Computed values

Na4Li5B3O9 (space group C2/c) / r²SCAN / n-type DOS effective mass 0.60 m₀ / effective density of states in the conduction band at 300 K 1.2e+19 cm⁻³ / CB1–CB2 separation 1.28 eV / effective mass (holes) 13 m₀ / mh* (DOS) 14 m₀ / effective valence band density of states (300 K) 1.2e+21 cm⁻³
TlSrFeCl5 (space group C2/c) / r2SCAN+U+rVV10 / n-type DOS effective mass 13 m₀ / effective density of states in the conduction band at 300 K 1.2e+21 cm⁻³ / energy separation to the next conduction band of the same spin 0.00 eV / exchange splitting between the conduction band minima of the two spin channels 0.99 eV / effective mass (holes) 5.8 m₀ / mh* (DOS) 2.9 m₀
YErNa2S4 (space group P2/m) / r²SCAN / n-type DOS effective mass 1.1 m₀ / effective density of states in the conduction band at 300 K 3e+19 cm⁻³ / CB1–CB2 separation 0.02 eV / effective mass (holes) 1.0 m₀ / mh* (DOS) 2.0 m₀ / effective valence band density of states (300 K) 7.1e+19 cm⁻³
YF3 (yttrium trifluoride) (space group P-3c1) / r²SCAN / n-type DOS effective mass 15 m₀ / effective density of states in the conduction band at 300 K 1.5e+21 cm⁻³ / CB1–CB2 separation 0.00 eV / effective mass (holes) 4.1 m₀ / mh* (DOS) 3.9 m₀ / effective valence band density of states (300 K) 1.9e+20 cm⁻³